First-principles data

FeNi7B4 [Cmm2] (+4.5% shear strain between [001] and [010]) was studied in OFR2, where its net spin moment equals 0.18 μ_B/atom.

hexagonal SrCuPb [P6<sub>3</sub>/mmc, #194] (on the lattice of SrCuGe) was studied in HSE06 hybrid DFT, where its theoretical electronic band gap equals 0.00 eV.